Computed values

formula, theory, remark, ideal work of separation [J m⁻²]
Pm-3m PrCd(110) on I4/mmm Bi2O2Se(103), r2SCAN+rVV10, this method failed a lab check: work of separation, 2.08